compound	space group	system	theory	remark	VBM depth below vacuum [eV]	measured
gamma-copper(I) iodide(110) slab	No. 216	6.3 Å thick film	PBEsol	-	4.83	CuI (F-43m): ionisation energy = 6 eV (photoemission threshold)
Ga2Al3P4As(11-20) slab	No. 160	5.8 Å thick film	vdW-DF-C09	-	5.38	-
CuPt-ordered GaAlAs2(11-20) slab	-	6.0 Å thick film	PBEsol	-	5.21	-
GaAlAsBi(11-20) slab	No. 160	10.5 Å thick film	LDA	-	4.66	-
BiSbSeTe2	-	V_Te^× defect (site 3 of 4) in a sheet, 20-site supercell	HSE06@PBE	doubtful	4.99	-
In3GaP4	Cm	(010) surface, 4.1 Å film	r²SCAN	-	5.66	-
schiavinatoite (BNbO4)	-	(110) slab, 8.8 Å thick film	PBE	-	7.93	-
GeSiP2	No. 8	two-dimensional (2D) nanosheet, 3L	PBE+D3	doubtful	4.66	-
tetragonal hafnium oxide(100) slab	-	8.9 Å thick film	r²SCAN	-	5.29	-
ilmenite-type magnesium metagermanate(0001) slab	-	4.6 Å thick film	HSEsol	-	6.28	-
SnGe(10-10) slab	No. 164	3.7 Å thick hydrogen-passivated film	rev-vdW-DF2	-	4.25	-
Ag2CO3	P21/m	(001) surface, 14.8 Å film	PBE	-	6.23	-